Calculated properties

compound & symmetry & functional & theoretical band gap [eV] & measured \\
\hline
caesium metagermanate & Cmcm & HSE & 4.7 & - \\
WTeBr4 & I4 & HSE & 1.8 & - \\
Ba2S3 & Ibam & HSE & 3.0 & - \\
ZrRhSb & Pnma & r²SCAN & 0.0 & - \\
AcPt2 & P6/mmm & r²SCAN & 0.0 & - \\
α-aluminium oxide & - & r²SCAN & 7.1 & band gap 8.7 eV (hR10, ceramic, >99% purity) \\
Sr2GaHf2N5 & P3m1 & DD-r2SCANH with spin-orbit coupling & 1.7 & - \\
Ba6CdSn3Nb2O18 & I4mm & r²SCAN & 2.5 & - \\
Li4Ta2O5 & Pmma & r2SCAN+rVV10 & 1.1 & - \\
Sr7W4O19 & C2 & DD-r2SCANH with spin-orbit coupling & 5.2 & - \\
B3 beryllium telluride & - & HSE & 2.7 & band gap 2.8 eV \\
Al4SnS4 & Pa-3 & r²SCAN & 2.9 & - \\